DFT results

| formula | symmetry | method | volume [Å³/atom] |
|---|---|---|---|
| KAgAl2S4 | I-42m | HSE | 23.6 |
| Ga3AgRh2 | P4/mmm | GGA-PBEsol | 14.4 |
| BiPtZr6Sb | P-6 | LAK | 23.3 |
| ScHgZnAl | F-43m | GGA-PBEsol | 17.9 |